Calculated properties

Within GGA-PBEsol, the Hf_Nb defect in Li2NbBiO6 (R3) (1/4 substitution) is found to have a unit-cell parameter a of 5.359 Å, a cell parameter along the c axis of 14.29 Å, an average distance from the dopant site to its 6 nearest neighbors of 2.085 Å and a relative change in mean atomic volume of 0.538 %.
Cu3AgO2 (R-3m) was studied in MACE-MPA-0 (machine-learned potential), where its θD from the mean sound velocity equals 125.6 K.